wurtzite HgS in P63mc, (10-10) surface
functional: r2SCAN+rVV10
γ_surf: 0.33 J/m^2